[DFT-PBEsol] CoGa₃ (P4₂/mnm): lattice parameter a = 6.173 angstrom, cell length c = 6.366 angstrom [lab value: a = 6.26, c = 6.48 Å (CoGa3 type, tP16)]
[hybrid DFT (HSE06)] epsilon-tellurium tetraiodide: lattice parameter a = 18.259 angstrom, cell length c = 12.148 angstrom [lab value: a = 16.12, c = 11.2 Å (tetragonal, X-ray diffraction)]